Simulation summary

[DFT (r2SCAN)] Ca8PtIn2(0 0 1) slab (C2/m, #12), 13.5 Å film: average nearest-neighbor distance ⟨dNN⟩ = 3.052 Å, height difference between the highest and lowest nuclei in the film = 12.10 Å, shortest interatomic distance d_min = 2.819 Å